BiZnFeO5 [P21/c]; r2SCAN+U; CBM effective mass 0.38 m₀
Mn₂O(PO₄) [#2]; r2SCAN+U; CBM effective mass 9.70 m₀
Na₃MnOS₃ [#36]; r²SCAN; CBM effective mass 1.90 m₀
Cs₂Br₅Cl₁₂ [#12]; r2SCAN+rVV10; CBM effective mass 7.70 m₀
KH₃Se₂O₈ [#14]; r²SCAN; CBM effective mass 0.75 m₀
MgTeO4 [Pbcn]; r²SCAN; CBM effective mass 0.43 m₀
Rb₂NpSbTe₄ [#10]; r2SCAN+rVV10; CBM effective mass 0.27 m₀
Nd₃AlS₆ [#36]; r2SCAN+rVV10; CBM effective mass 0.78 m₀